Computed values

At the r2SCAN level, MgRhSi3 (Imm2, no. 44) shows a stiffness coefficient c11 of 138 GPa, a stiffness coefficient c12 of 78.3 GPa, a stiffness coefficient c13 of 59.6 GPa, a stiffness coefficient c22 of 174 GPa, a stiffness coefficient c23 of 102 GPa and a stiffness coefficient c33 of 260 GPa. At the r2SCAN level, Ta5Ni4As4 (I4/m, no. 87) shows a stiffness coefficient c11 of 310 GPa, a stiffness coefficient c12 of 161 GPa, a stiffness coefficient c13 of 162 GPa, a stiffness coefficient c33 of 318 GPa, a stiffness coefficient c44 of 104 GPa and a stiffness coefficient c66 of 93.0 GPa. At the r2SCAN level, SrY3V4O16 (P-4m2, no. 115) shows a stiffness coefficient c11 of 218 GPa, a stiffness coefficient c12 of 41.0 GPa, a stiffness coefficient c13 of 77.9 GPa, a stiffness coefficient c33 of 277 GPa, a stiffness coefficient c44 of 35.4 GPa and a stiffness coefficient c66 of 8.6 GPa. At the r2SCAN level, Sc3RhGa3Si2 (P-62m, no. 189) shows a stiffness coefficient c11 of 202 GPa, a stiffness coefficient c12 of 63.6 GPa, a stiffness coefficient c13 of 78.6 GPa, a stiffness coefficient c33 of 212 GPa and a stiffness coefficient c44 of 97.8 GPa.